DFT results

r2SCAN+rVV10//rev-vdW-DF2 predicts that an adlayer of CN on Ni/Si-terminated NiSi(010) (axes b < a < c) (1.16 nm² cell) (remark: not checked against measurements) has an adlayer formation energy per adsorbate at 0.9 nm⁻², from CH4(g), NH3(g) and H2(g) of 2.22 eV, an adlayer formation energy per adsorbate at 5.2 nm⁻², from CH4(g), NH3(g) and H2(g) of 2.28 eV, an adlayer formation energy per adsorbate at 6.9 nm⁻², from CH4(g), NH3(g) and H2(g) of 2.46 eV and an adlayer formation energy per adsorbate at 7.8 nm⁻², from CH4(g), NH3(g) and H2(g) of 2.64 eV.
optB88-vdW//rev-vdW-DF2 gives the (112) facet of tetragonal MoSi2, Si-terminated, with adsorbed N(CH3)2 (slab area 1.24 × 10⁻¹⁴ cm² per cell) (remark: not checked against measurements; the surface itself rearranges) an adlayer formation energy per adsorbate at 5.6 nm⁻², from CH4(g), NH3(g) and H2(g) of 1.02 eV and an adlayer formation energy per adsorbate at 6.5 nm⁻², from CH4(g), NH3(g) and H2(g) of 1.29 eV.
optB88-vdW//rev-vdW-DF2 predicts that SiH/Co(0001) (slab area 0.85 × 10⁻¹⁴ cm² per cell) (remark: not checked against measurements; lies above a mixture of thinner and denser layers in rev-vdW-DF2) has an E_form per adsorbate (mean, 4.7 nm⁻², reference states SiH4(g), H2(g)) of -1.07 eV, an E_form per adsorbate (mean, 7.1 nm⁻², reference states SiH4(g), H2(g)) of -1.08 eV, an E_form per adsorbate (mean, 10.6 nm⁻², reference states SiH4(g), H2(g)) of -0.98 eV and an E_form per adsorbate (mean, 16.5 nm⁻², reference states SiH4(g), H2(g)) of -0.36 eV.
r2SCAN+rVV10//rev-vdW-DF2 gives an adlayer of atomic Si on Si-terminated PtSi(011) (axes b < a < c) (1.58 nm² cell) (remark: not checked against measurements) an E_form per adsorbate (mean, 0.6 nm⁻², reference states SiH4(g), H2(g)) of 0.05 eV, an E_form per adsorbate (mean, 10.1 nm⁻², reference states SiH4(g), H2(g)) of -0.10 eV, an E_form per adsorbate (mean, 12.7 nm⁻², reference states SiH4(g), H2(g)) of -0.06 eV and an E_form per adsorbate (mean, 15.8 nm⁻², reference states SiH4(g), H2(g)) of -0.04 eV.